Computed values

r2SCAN+rVV10 run on Cu2ZnGeTe3S [Cm] finished: interband part of Im ε(ω) at a photon energy of 3 eV = 7.0, interband part of Im ε(ω) at a photon energy of 5 eV = 9.8
r2SCAN+rVV10 run on La4SiBiSe2 [P2/m, No. 10] finished: interband part of Im ε(ω) at a photon energy of 0.5 eV = 0.96, interband part of Im ε(ω) at a photon energy of 0.75 eV = 0.82, interband part of Im ε(ω) at a photon energy of 1 eV = 3.5, interband part of Im ε(ω) at a photon energy of 1.25 eV = 7.2, interband part of Im ε(ω) at a photon energy of 1.5 eV = 9.0, interband part of Im ε(ω) at a photon energy of 2 eV = 6.6